At the DD-PBE0 on HSE06 geometries level, an Y–Mg defect pair (Y<sub>Al</sub>–Mg<sub>Al</sub>) in corundum (Al<sub>2</sub>O<sub>3</sub>) (charge +1, spin 1, about C1 symmetry, nucleus: O with 3 Al at 1.88 to 2.13 Å, with the most spin) shows an isotropic part of the ¹⁷O hyperfine tensor of -28.6 MHz, a ¹⁷O dipolar hyperfine coupling T (A∥ = a<sub>iso</sub> + 2T) of -60.4 MHz, a ¹⁷O C<sub>Q</sub> of -13.2 MHz and a site spin magnetisation (Voronoi-cell integration) of 0.783 electrons.